Calculated properties

When La2MgO6Sn [R-3, no. 148] is calculated with r²SCAN+SOC, the valence-band spin splitting is 0.00 meV, the k-linear spin-splitting coefficient of the valence band is 0.00 eV Å, the CB spin splitting is 0.00 meV and the linear spin-splitting coefficient of the conduction band is 0.00 eV Å.

When Br4I2Tl2Zr [C2/m, no. 12] is calculated with r²SCAN+SOC, the valence-band spin splitting is 0.00 meV, the k-linear spin-splitting coefficient of the valence band is 0.00 eV Å, the CB spin splitting is 0.00 meV and the linear spin-splitting coefficient of the conduction band is 0.00 eV Å.

When C19H15NO5 [P-1, no. 2] is calculated with r²SCAN+SOC, the valence-band spin splitting is 0.00 meV, the k-linear spin-splitting coefficient of the valence band is 0.00 eV Å, the CB spin splitting is 0.00 meV and the linear spin-splitting coefficient of the conduction band is 0.00 eV Å.

We ran r²SCAN+SOC on Br5ClHfIn2 [I4mm, no. 107] and found that its valence-band spin splitting is 29 meV, its k-linear spin-splitting coefficient of the valence band is 0.30 eV Å, its split-off gap in the conduction band is 0.25 eV and its CB spin splitting is 0.00 meV.